Computed values

At the DFT-r2SCAN level, Mo at the hcp Ru Σ13 (31-40)[0001] symmetric tilt boundary (one segregated atom for every 0.83 nm² of boundary) (remark: only its sign was checked against measurements; the host has moments that may be an artifact) shows a Rice-Wang change in cleavage work per impurity atom (negative when embrittling), impurity left in place on cleavage of 0.31 eV and a change in ideal work of separation per area, solute remaining where cleavage leaves it of 0.06 J/m^2.

At the RPBE level, Si at the coincidence interface of Mo(110) with Si-terminated 3C-SiC(111) (one solute atom per 0.84 nm², matched at 6:5 surface cells, rotated by 19.5°, SiC strained by 2.3% and 0.2%) (remark: the same calculation in r2SCAN missed its lab check; an idealized interface, with no sites tried inside the SiC; includes a transfer of charge that parted faces wouldn't have) shows a Rice-Wang change in work of separation per solute atom, solute on the SiC fracture surface (negative if embrittling) of -0.24 eV.

According to DFT-r2SCAN, manganese impurity at the CSL Σ9 (114)[1-10] symmetric tilt boundary in fcc rhodium (one segregated atom for every 1.23 nm² of boundary) (remark: only its sign was checked against measurements; the host has moments that may be an artifact; the fracture surfaces are metastable) has a solute-induced change in the work of separation per solute atom in the Rice-Wang model, lowest-energy site on either fracture surface (negative = embrittling) of -0.12 eV and a solute-induced change in work of separation, with the solute at its most stable site on either fracture surface of -0.02 J/m^2.

According to RPBE, S at the Σ9 (221)[1-10] symmetric tilt grain boundary in fcc Cu (one solute atom per 0.77 nm²) (remark: only its sign in r2SCAN was checked against measurements) has a Rice-Wang change in cleavage work per impurity atom (negative when embrittling), impurity left in place on cleavage of -1.25 eV.

At the DFT-r2SCAN level, Ag at the bcc Mo Σ9 (114)[1-10] symmetric tilt GB (one segregated atom for every 0.84 nm² of boundary) (remark: only its sign was checked against measurements) shows a Rice-Wang change in cleavage work per impurity atom (negative when embrittling), impurity left in place on cleavage of -0.93 eV and a change in ideal work of separation per area, solute remaining where cleavage leaves it of -0.18 J/m^2.

According to DFT-r2SCAN, As substituting for Si at the coincidence interface of tetragonal WSi2(110) with Si-terminated 3C-SiC(111) (one solute atom per 0.71 nm², matched at 4:9 surface cells, rotated by 0.2°, SiC strained by -1.7% and -2.5%) (remark: this method missed its lab check; an idealized interface, with no sites tried inside the SiC; includes a transfer of charge that parted faces wouldn't have) has a Rice-Wang change in work of separation per solute atom, solute on the SiC fracture surface (negative if embrittling) of -1.03 eV and a change in Griffith work of interfacial separation due to the solute, per unit area, solute on the SiC free surface after cleavage of -0.23 J/m^2.

At the DFT-PBEsol level, NiAl (CsCl prototype), Σ3 (112)[1-10] symmetric tilt GB, B interstitial (one segregated atom for every 0.80 nm² of boundary) (remark: not checked against measurements) shows a solute-induced change in the work of separation per solute atom in the Rice-Wang model, lowest-energy site on either fracture surface (negative = embrittling) of -0.50 eV.

At the DFT-PBEsol level, interfacial Cu in the Mo(110)/Si₃N₄(0001) coincidence interface (beta polymorph of Si₃N₄) (Γ = 1/1.05 atoms/nm², 15:2 interface supercell, twisted by 19.5°, Si₃N₄ lattice strained 3.6% and 1.5%) (remark: the same calculation in r2SCAN missed its lab check; an idealized interface, with no sites tried inside the Si3N4; the fracture surfaces are metastable) shows a solute-induced change in the work of separation per solute atom in the Rice-Wang model, solute on the Mo side after fracture (negative = embrittling) of 0.37 eV.